Computed values

- Ba₂SrTi₃O₉ [Cmmm, No. 65], at 10 GPa: MACE-MPA-0 (machine-learned potential) volume 12 Å³ per atom
- CV₂ [P3̄m1, No. 164], +2.25% biaxial strain in the (0001) plane: PBEsol strain normal to the (0001) plane -1.002 %